Computed values

formula & space group & case & method & remark & result \\
\hline
Sr$_{3}$CaS$_{4}$ & Cmmm, orthorhombic & - & DFT-r2SCAN & - & theoretical direct band gap 2.87 eV \\
Na3GdI3Br3 & R3 & - & r²SCAN+rVV10 & - & shear modulus G 8 GPa; elastic modulus (E) 21 GPa \\
ZnAlAsSe & Pmm2, orthorhombic & - & DFT-HSE06 & - & magnetic moment per atom 0.00 μB/atom \\
β-dicalcium silicate & P2$_{1}$/c, monoclinic & - & DFT-r2SCAN & - & r2SCAN high-frequency relative permittivity 3.10 \\
Y2Mo4O15 & P21/c & - & r²SCAN+U & - & E$_{f}$ -2.50 eV per atom \\
MgRuGa2 & Cmcm & - & DFT-r2SCAN & - & mass density 6.81 g cm⁻³; energy relative to competing phases 72 meV per atom; energy of cohesion 3.72 eV per atom; density of states at the Fermi energy 0.28 per eV per atom \\
NiRh$_{2}$S$_{4}$ & Fd$\bar{3}$m, cubic & - & r²SCAN+rVV10 & - & B$_{0}$ 141 GPa \\
TaMo$_{4}$Si$_{3}$ & I4/mcm, tetragonal & - & DFT-r2SCAN & - & E$_{f}$ -0.41 eV per atom \\
Cd2GaBi5 & Cm & - & DFT-PBEsol & - & magnetic moment per atom 0.00 μB/atom \\
Y$_{2}$ZrN & Immm, orthorhombic & - & DFT-r2SCAN & - & theoretical band gap E$_{g}$ 0.00 eV \\
ZrNiSi$_{2}$ & Cmcm, orthorhombic & - & DFT-r2SCAN & - & E$_{f}$ -0.77 eV per atom \\
Ag2Nb4O11 & Cc & - & DFT-HSE06 & without LO-TO splitting & maximum zone-center phonon frequency (no LO-TO splitting) 893 cm-1 \\
SmSI & R$\bar{3}$m, rhombohedral & - & DFT-HSE06 & 4f levels left out & theoretical direct band gap 3.60 eV; theoretical band gap in the presence of spin-orbit coupling 3.17 eV \\
Fe$_{7}$Ti$_{3}$O$_{15}$ & Cc, monoclinic & - & DFT-r2SCAN & - & V/N 10.2 Å3/atom \\
Nb$_{3}$Sb(211) & Pm$\bar{3}$n, cubic & - & DFT-r2SCAN & - & r²SCAN adsorption energy E$_{ads}$ of molecularly adsorbed CH$_{4}$ -0.31 eV \\
Zr$_{2}$TaB$_{6}$(11$\bar{2}$6) & P6/mmm, hexagonal & - & DFT-r2SCAN & - & work function 3.99 eV \\
CaTi$_{2}$O$_{5}$ & Pmmn, orthorhombic & - & DFT-HSE06 & - & theoretical band gap E$_{g}$ 4.91 eV \\
Cu$_{2}$Ga$_{2}$SeS$_{3}$ & C2, monoclinic & - & DFT-r2SCAN & - & V/N 19.3 Å3/atom \\
Si2ON2 & Cmc21 & - & DFT-HSE06 & without LO-TO splitting & maximum zone-center phonon frequency (no LO-TO splitting) 1089 cm-1 \\
Mg$_{3}$Hg$_{12}$VSe$_{16}$ & R3m, rhombohedral & - & r²SCAN+rVV10 & the magnetic order is undecided & maximum on-site magnetic moment 2.14 Bohr magnetons; volume magnetization μ$_{0M}$ 0.00 T; absolute value of the spin polarization at E$_{F}$ 0.00 %; FM stabilisation energy against the most favourable competing order -3 meV per magnetic atom \\
Mg2PtSi & P63/mmc & (0001) surface & DFT-r2SCAN & - & work function 2.08 eV \\
AgMg2F5 & Cmcm & - & DFT-r2SCAN & - & magnetic moment per atom 0.00 μB/atom \\
Hf4GaN2 & Cmcm & - & DFT-PBEsol & - & magnetic moment per atom 0.00 μB/atom \\
BaMg$_{2}$(AsO$_{4}$)$_{2}$ & R$\bar{3}$, rhombohedral & - & DFT-r2SCAN & - & magnetic moment per atom 0.00 μB/atom \\